First-principles data

A (11-20)-oriented surface of BaPdAs (P-6m2) (thickness t = 8.6 Å) was studied in PBEsol+SOC, where its electron work function equals 3.35 eV.